With Independent particles on r2SCAN's bands, we obtain for MgZn<sub>2</sub>O<sub>3</sub> [Imm2, no. 44] (gap: name QSGW with the vertex gap 4.802 direct_gap 4.802, wavelength: 222) a photon energy at which the absorption coefficient reaches 1 μm⁻¹ of 4.83 eV and a static refractive index in the independent-particle approximation of 1.74.